SiTe2 (Pa-3), +1.6% uniaxial strain along [111]; hybrid DFT (HSE06); computed band gap 0.00 eV